Calculated properties

According to r2SCAN ΔSCF on r2SCAN+rVV10 geometries, a Xe atom (no bond to the surface) of reacted XeF2 (split into Xe (with no bond to the surface) and 2 × F (on Ti)) on NH-terminated TiN(111) (1 ML of NH on the sites of the next N layer) (at a coverage of 1.08/nm²) (remark: not checked against measurements; an idealized termination; other products may be lower) has a Xe 3d5/2 binding-energy shift excluding final-state relaxation, with the pre-adsorption surface work function added (reference: Xe bonded to 2 F in gas-phase XeF2) of -4.32 eV.